First-principles data

| Formula | Space group | System | Functional | Remark | Result | measured |
|---|---|---|---|---|---|---|
| trigonal BaY3Al8 | P3m1 | - | GGA-PBEsol | without LO-TO splitting | highest zone-center phonon frequency 354 cm-1 | - |
| PbGe4O9 | C2 | - | HSE06+BSE | - | binding energy of the lowest direct exciton 0.910 eV; energy of the lowest bright exciton 4.507 eV; refractive index at 589 nm with excitons 2.019 | PbGe4O9 (otjisumeite): refractive index 1.92 (single crystal, at 589 nm, least principal value) |
| monoclinic GeTe2 | P21/c | pressure: 6 GPa | HSE12 | - | calculated band gap 0.00 eV | GeTe2 (phase not stated): optical gap 0.81 eV (film, annealed at 160 °C, partly crystallised, Tauc plot) |
| tetragonal CGe3 | P-4m2 | - | r²SCAN | without LO-TO splitting | highest zone-center phonon frequency 562 cm-1 | - |
| tetragonal ordered In0.5Al0.25Ga0.25Se | I-42m | - | HSE | without LO-TO splitting | highest zone-center phonon frequency 398 cm-1 | - |
| hexagonal Ir2Si | P-62m | - | r²SCAN | without LO-TO splitting | highest zone-center phonon frequency 449 cm-1 | - |
| tetragonal NiAl4Si | P4/mmm | - | GGA-PBEsol | - | lowest optical phonon at the zone centre (negative if imaginary) 178.8 cm⁻¹ | - |
| Na4Be4AsP3 | I4mm | - | r²SCAN+D4 | - | lowest optical phonon at the zone centre (negative if imaginary) 142.3 cm⁻¹; mean electronic relative permittivity 6.814; long-wavelength refractive index (mean over directions) 2.610 | - |
| tetragonal Ti3Pt4 | I4/mmm | uniaxial [100] strain of -1.6% | r²SCAN+SOC | - | density of states within about 0.2 eV of the Fermi level 0.721 states/eV per atom | - |
| Ca2HfZrSbP3 | Pm | +1% biaxial strain in the (001) plane | PET-MAD-S 1.6 (machine-learned potential) | - | energy relative to the unstrained cell 1.951 meV/atom; mean in-plane stress, positive in tension 1.364 GPa | - |
| rhombohedral Ba2AgCu2 | R-3m | - | GGA-PBEsol | - | volume 32.1 Å³/atom | - |
| tetragonal ordered YSc0.5In0.5N2 | P4mm | - | GGA-PBEsol | - | volume 13.2 Å³/atom | - |